Computed values

the study of a defect (r2SCAN+rVV10, against HSE06's band edges) predicts that interstitial H in Cu2SiSe3 [Cc] has a defect formation energy at mid-gap under the most favorable growth conditions of 1.33 eV.

the study of a defect (r2SCAN+rVV10, against HSE06's band edges) gives a phosphorus-on-sulfur substitution in chalcopyrite copper aluminium disulphide a defect formation energy at mid-gap under the most favorable growth conditions of 0.65 eV.

the study of a defect (r2SCAN+rVV10, against HSE06's band edges) predicts that a hydrogen interstitial defect in BaSrScAlPo5 [Cmc2_1] has a defect formation energy at mid-gap under the most favorable growth conditions of 1.57 eV and a formation energy of interstitial H⁺ with the Fermi level at the valence band maximum of 1.06 eV.

the study of a defect (r2SCAN+rVV10, against HSE06's band edges) gives a hydrogen interstitial defect in KMgSb [P4/nmm] a defect formation energy at mid-gap under the most favorable growth conditions of 1.89 eV.

the study of a defect (r2SCAN, against HSE06's band edges) predicts that a hydrogen interstitial defect in Al4As3P [P3m1] has a defect formation energy at mid-gap under the most favorable growth conditions of 1.95 eV.

the study of a defect (r2SCAN, against HSE06's band edges, with one trapped carrier's self-interaction removed) gives a lithium-on-magnesium substitution in Mg8Os3SnH18 [Pm-3m] a defect formation energy at mid-gap under the most favorable growth conditions of 0.34 eV.

the study of a defect (r2SCAN, against HSE06's band edges) predicts that a hydrogen interstitial defect in AgMg2InTe4 [Pc] has a defect formation energy at mid-gap under the most favorable growth conditions of 1.71 eV and a formation energy of interstitial H⁺ with the Fermi level at the valence band maximum of 0.75 eV.

the study of a defect (r2SCAN+rVV10, against HSE06's band edges) gives a hydrogen interstitial defect in WSeBr [F-43m] a defect formation energy at mid-gap under the most favorable growth conditions of 2.11 eV and a formation energy of interstitial H⁺ with the Fermi level at the valence band maximum of 1.48 eV.

the study of a defect (r2SCAN+rVV10, against HSE06's band edges) predicts that interstitial H in Cs2SiS3 [C2/m] has a defect formation energy at mid-gap under the most favorable growth conditions of 1.51 eV.

the study of a defect (r2SCAN, against HSE06's band edges) gives a hydrogen interstitial defect in ellisite (Tl3AsS3) [R3m] a defect formation energy at mid-gap under the most favorable growth conditions of 1.01 eV.

the study of a defect (r2SCAN, against HSE06's band edges) predicts that S on Cl's site in K2NiF4-type Cs2CdCl4 [I4/mmm] has a defect formation energy at mid-gap under the most favorable growth conditions of 1.47 eV, a peak emission energy E_em of 1.59 eV and a classical energy barrier to non-radiative capture at the defect of 0.75 eV.

the study of a defect (r2SCAN+rVV10, against HSE06's band edges, with one trapped carrier's self-interaction removed) predicts that a potassium-on-barium substitution in Ba2SiSe4 [Pnma] has a defect formation energy at mid-gap under the most favorable growth conditions of -0.56 eV.

the study of a defect (r2SCAN, against HSE06's band edges) gives an antimony-on-tellurium substitution in Rb2Ba2Te3 [I2_13] a defect formation energy at mid-gap under the most favorable growth conditions of 0.57 eV, a peak emission energy E_em of 1.12 eV and a classical energy barrier to non-radiative capture at the defect of 0.79 eV.

the study of a defect (r2SCAN, against HSE06's band edges) predicts that a hydrogen interstitial defect in CdRh2Se4 [Fd-3m] has a defect formation energy at mid-gap under the most favorable growth conditions of 1.59 eV.

the study of a defect (r2SCAN+rVV10, against HSE06's band edges) predicts that a hydrogen interstitial defect in SbAsSe3 [P2_1/c] has a defect formation energy at mid-gap under the most favorable growth conditions of 1.23 eV.

the study of a defect (r2SCAN+rVV10, against HSE06's band edges) predicts that a hydrogen interstitial defect in Pb2InBr5 [I4/mcm] has a defect formation energy at mid-gap under the most favorable growth conditions of 1.74 eV.

the study of a defect (r2SCAN+rVV10, against HSE06's band edges) gives interstitial H in CaMg2S3 [P-3m1] a defect formation energy at mid-gap under the most favorable growth conditions of 2.01 eV.

the study of a defect (r2SCAN, against HSE06's band edges, with one trapped carrier's self-interaction removed) predicts that lithium on the magnesium site in Li2MgO2 [P-3m1] has a defect formation energy at mid-gap under the most favorable growth conditions of -0.98 eV.

the study of a defect (r2SCAN, against HSE06's band edges) gives a carbon-on-nitrogen substitution in Li5TiN3 [C2/m] a defect formation energy at mid-gap under the most favorable growth conditions of 1.84 eV.

the study of a defect (r2SCAN+rVV10, against HSE06's band edges) predicts that P on S's site in Zn2Ga2S5 [C2] has a defect formation energy at mid-gap under the most favorable growth conditions of 0.52 eV.

the study of a defect (r2SCAN+rVV10, against HSE06's band edges) gives P on S's site in LaScS3 [Pnma] a defect formation energy at mid-gap under the most favorable growth conditions of 1.15 eV, a peak emission energy E_em of 0.41 eV and a classical energy barrier to non-radiative capture at the defect of 0.04 eV.

the study of a defect (r2SCAN+rVV10, against HSE06's band edges) predicts that the sulfur vacancy in HfOS (hafnium oxysulfide) [P2_13] has a defect formation energy at mid-gap under the most favorable growth conditions of 1.61 eV.

the study of a defect (r2SCAN+rVV10, against HSE06's band edges) predicts that a carbon-on-nitrogen substitution in Sr4N2ICl [R-3m] has a defect formation energy at mid-gap under the most favorable growth conditions of 1.62 eV.

the study of a defect (r2SCAN, against HSE06's band edges) predicts that a hydrogen interstitial defect in Y4Te3S4 [C2/m] has a defect formation energy at mid-gap under the most favorable growth conditions of 1.75 eV.